DFT results

Formula	System	Method	Remark	Result
amorphous Ga2O3	reaction Ga-O + H2 → Ga-H + H-O of one molecule with one Ga-O bond, at one 1.84 Å bond picked as typical, with the attacked Ga bonded to 5 O, and the leaving O to 3 Ga at angles of 99° and 129° to the bond	r2SCAN+rVV10	a learned potential made the glass; reducing the cations instead may be far more favourable; the attacked bond doesn't fully break	ZPVE contribution to the reaction energy ΔE<sub>r</sub> (w.r.t. the gas-phase reactant and guest-free glass) 0.22 eV
hydrogen-terminated diamond(111), one H atom per top C	etch step (*C)3CH + I(g) → (*C)3C• + HI(g) (I• taking H), 0.88 nm² cell	r2SCAN+rVV10	without the halogen atom's spin-orbit coupling	zero-point energy correction to the reaction energy, from separated reactants to separated products -0.20 eV
hydrogen-terminated germanium (111) with one Ge-H bond per top-layer atom	etch step (*Ge)GeH3 → *GeH + GeH2(g) (GeH2 leaving), 1.25 nm² cell	r2SCAN+rVV10	-	ΔZPE of reaction to the separated products -0.13 eV
(0001) surface of β-Si<sub>3</sub>N<sub>4</sub> with 6.0 NH<sub>2</sub> nm⁻² and 6.0 NH nm⁻²	etch step (*N)2SiF2 + HF(g) + HF(g) → (*N)SiF3 + *NH + HF(g) (HF breaking the Si-N back bond, with a second HF as the proton's relay; once the site has reacted with 1 HF; the site also has a dative bond to *NH2), 1.50 nm² cell	r2SCAN+rVV10	-	zero-point energy correction to the reaction energy, from separated reactants to separated products 0.15 eV
Ru(10-10) at a terrace loading of 1.1 Br/nm²	etch step *RuBr + *Br → RuBr2(g) (the Ru is an adatom, and takes Br from the terrace), 0.92 nm² cell	r2SCAN+rVV10	its electronic state is in doubt; r2SCAN+rVV10's magnetism here may be an artefact; the open-shell product is less sure	ΔZPE of reaction with the products at infinite separation -0.03 eV
2×1-reconstructed clean Si(001)	reaction H2S(g) → SH* + H* (dissociative adsorption) at facing atoms of two dimer rows (bare Si and bare Si), 2.36 nm² cell	r2SCAN+rVV10	a state with two lone dangling bonds may have a lower, spin-polarized form	ΔZPE of reaction (separated reactants → product) 0.08 eV
α-quartz SiO<sub>2</sub>(10-10) surface with 7.6 vicinal Si-OH groups per nm²	etch step (*O)SiF3 + HF(g) → *OH + SiF4(g) (HF breaking the last Si-O back bond, with a neighbouring group of the surface as the proton's relay; once the site has reacted with 2 HF), 1.31 nm² cell	r2SCAN+rVV10	other bonds change too	zero-point energy correction to the reaction energy from separated reactants to separated products 0.07 eV
rutile SnO<sub>2</sub>(110), hydroxylated with 4.7 terminal OH/nm² and 4.7 bridging OH/nm²	reaction O-ZnEt* + H2O → O-Zn(OH)* + C2H6 (co-reactant's ligand exchange; following O-H* + ZnEt2 → O-ZnEt* + C2H6; the grafted Zn is bonded to one O and one OH of the surface), 1.29 nm² cell	r2SCAN+rVV10	other bonds change too; sensitive to the slab's thickness	zero-point energy correction to the reaction energy from the separated reactants to the separated products 0.14 eV